{"compound": "ZrNiSi2", "space_group": "Pmn21", "system": "(010) surface, 17.2 Å film", "method": "MACE-MPA-0 (machine-learned potential)", "surface energy σ [J/m^2]": 1.96}
{"compound": "HgZn5S5Te", "space_group": "P3m1", "system": "neutral sulfur vacancy defect (Vac_S) (site 5 of 5), 36-atom supercell, elemental reference states", "method": "PBE", "remark": "doubtful", "ΔE_f [eV]": 1.59}
{"compound": "antifluorite Rb2Se(110) slab", "system": "11.5 Å thick", "method": "r2SCAN+D3(BJ)-ATM", "surface energy σ [J/m^2]": 0.29}
{"compound": "WGeSi", "space_group": "I4mm", "method": "PBE", "C13 [GPa]": 93.90, "C33 [GPa]": 418.5, "C44 [GPa]": 164.8, "Voigt-Reuss-Hill Poisson ratio ν_VRH": 0.186, "speed of sound (longitudinal, polycrystalline) [km s⁻¹]": 6.105, "speed of sound (shear waves, polycrystal) [km s⁻¹]": 3.792}
{"compound": "HfTiO4", "space_group": "Pmc2_1", "system": "neutral hafnium vacancy defect (Vac_Hf), 24-atom supercell, elemental reference states", "method": "SCAN", "remark": "doubtful: it includes the strain energy of another functional's geometry", "ΔE_f [eV]": 16.60}
{"compound": "ZrOs2", "space_group": "P63/mmc", "system": "(10-10) surface, 4.5 Å film", "method": "MACE-MPA-0 (machine-learned potential)", "surface energy σ [J/m^2]": 2.51}
{"compound": "SrAlGe", "space_group": "P-6m2", "system": "neutral strontium vacancy defect (Vac_Sr), 24-atom supercell, elemental reference states", "method": "r2SCAN", "ΔE_f [eV]": 2.61}
{"compound": "pyrite-type PdSe2(010) slab", "system": "12.5 Å thick", "method": "PBE", "remark": "doubtful: it includes the strain energy of another functional's geometry", "surface energy σ [J/m^2]": 0.09}
{"compound": "HgMnTe2", "space_group": "P-4m2", "system": "aluminum dopant on a mercury site (Al_Hg), 1/8 substitution", "method": "LDA", "remark": "doubtful", "total spin moment per cell [μB]": 0.000, "maximum local spin moment [μB]": 4.334}
{"compound": "YHg(110) slab", "space_group": "Pm-3m", "system": "13.0 Å thick", "method": "PBEsol", "surface energy σ [J/m^2]": 1.01}
{"compound": "Co2Pd", "space_group": "P-6m2", "method": "r2SCAN", "electronic density of states near the Fermi level (within about 0.4 eV) [states/eV per atom]": 1.076, "spin polarisation in the vicinity of the Fermi level [%]": -41.52, "maximum local spin moment [μB]": 2.087}
{"compound": "TiNb2CN2", "space_group": "P-3m1", "system": "(10-10) surface, 10.7 Å film", "method": "LDA", "electronic density of states near the Fermi level (within about 0.2 eV) [states/eV per atom]": 0.424}